Ir2LaSi2 (P4/nmm) | DFT-r2SCAN | bulk modulus: 176 GPa
KGd(CO3)2 (C2/c) | DFT-r2SCAN (remark: the magnetic order is undecided) | magnetic moment: 0.00 μB per atom
Ti4YN6 (C2/m) | DFT-r2SCAN | mass per unit volume: 4.94 g/cm3 | decomposition energy (negative if stable): 192 meV per atom | atomisation energy per atom: 6.33 eV/atom | DOS(E_F): 0.23 per eV per atom
Ta16NiBa7O48 (Cm), no spin | B3LYP | computed E_gap: 2.88 eV
Mo3MgS4 (P-1) | r2SCAN+rVV10 | shear elastic modulus: 52 GPa | elastic modulus (E): 133 GPa
monoclinic strontium chromate | HSE06 with spin-orbit coupling where it matters, at 300 K | HSE06 electron DOS mass: 19.47 m₀
C15 NbCo2 (Fd-3m), (111) surface | DFT-r2SCAN | r²SCAN adsorption energy of H: -0.88 eV | *OH adsorption energy ΔE from r2SCAN: -1.535 eV | difference in adsorption energy (H minus OH) at the r2SCAN level: 0.65 eV
Cu2NbTi (P4/nmm) | DFT-r2SCAN | magnetic moment: 0.00 μB per atom